First-principles data

NaHfIrSn (F-43m)
functional: r²SCAN
formation energy per atom: -0.5 eV atom⁻¹

Sr11Cu2S7 (R3m)
functional: r²SCAN
formation energy per atom: -1.7 eV atom⁻¹

C5H3NCl4 (Cm)
functional: r2SCAN+D4
formation energy per atom: -0.1 eV atom⁻¹

SrIBr (P3m1)
functional: r2SCAN+rVV10
formation energy per atom: -2.1 eV atom⁻¹

Nb3TeI4Cl3 (P3m1)
functional: r2SCAN+rVV10
formation energy per atom: -1.0 eV atom⁻¹

Ti2FeAl (P4/mmm)
functional: PBE
formation energy per atom: -0.3 eV atom⁻¹

CoPdF6 (R-3)
functional: r2SCAN+U
formation energy per atom: -1.8 eV atom⁻¹

ScNiGe2 (Cmcm)
functional: r²SCAN
formation energy per atom: -0.6 eV atom⁻¹

CsCu2Br3 (Cmcm)
functional: r2SCAN+rVV10
formation energy per atom: -0.9 eV atom⁻¹

Mg4HgS5 (C2/m)
functional: r2SCAN+rVV10
formation energy per atom: -1.4 eV atom⁻¹

Li3Nb3Se2S4 (P-62m)
functional: HSEsol
formation energy per atom: -1.4 eV atom⁻¹

POF3 (P21/c)
functional: r2SCAN+D4
formation energy per atom: -2.6 eV atom⁻¹

Li3Mn4Fe2Al3 (P-3m1)
functional: r²SCAN
formation energy per atom: 0.0 eV atom⁻¹

K2Mn3S4 (Pccm)
functional: r2SCAN+rVV10
formation energy per atom: -1.1 eV atom⁻¹

Ca3MnAsF5 (P4/nmm)
functional: r2SCAN+U
formation energy per atom: -3.4 eV atom⁻¹

LiNi3 (Imm2)
functional: r²SCAN
formation energy per atom: 0.0 eV atom⁻¹

Gd2NiGe2 (C2/m)
functional: r²SCAN
formation energy per atom: -0.8 eV atom⁻¹

AsO2Cl3 (P21)
functional: r2SCAN+D4
formation energy per atom: -0.6 eV atom⁻¹

AuXeF3 (Cm)
functional: r2SCAN+D4
formation energy per atom: -0.9 eV atom⁻¹

Ca3NpSi4 (Pmm2)
functional: r²SCAN
formation energy per atom: -0.6 eV atom⁻¹

Sr3Ho4O9 (R32)
functional: r²SCAN
formation energy per atom: -3.5 eV atom⁻¹

Mg2CdB2 (R-3m)
functional: r²SCAN
formation energy per atom: -0.1 eV atom⁻¹

TlOCl (Pmmn)
functional: r²SCAN
formation energy per atom: -0.8 eV atom⁻¹

Ba3AgFeS5 (P-1)
functional: r2SCAN+rVV10
formation energy per atom: -1.6 eV atom⁻¹

Sc2Ni3Be (P63/mmc)
functional: r²SCAN
formation energy per atom: -0.5 eV atom⁻¹

Tl2CdGeTe4 (I-42m)
functional: r²SCAN
formation energy per atom: -0.3 eV atom⁻¹

LaOsGe3 (I4mm)
functional: r²SCAN
formation energy per atom: -0.6 eV atom⁻¹

La3Mn2Fe3O12 (R3)
functional: r²SCAN
formation energy per atom: -2.6 eV atom⁻¹

MnBr2 (P-3m1)
functional: r2SCAN+U+rVV10
formation energy per atom: -1.2 eV atom⁻¹
experiment: MnBr2 (trigonal, P-3m1): formation enthalpy -1.31 eV/atom (298 K)

VBrCl (I41md)
functional: r2SCAN+U
formation energy per atom: -1.4 eV atom⁻¹

Rb3Au3As2 (R-3m)
functional: r2SCAN+rVV10
formation energy per atom: -0.5 eV atom⁻¹

Ag3SI (R3)
functional: PBE
formation energy per atom: -0.1 eV atom⁻¹